Simulation summary

Compound & Symmetry & Functional & V/N [Å^3/atom] \\
\hline
Mn$_4$Rh$_4$CoIr$_3$Si$_4$ & P-43m, cubic & r²SCAN & 13.0 \\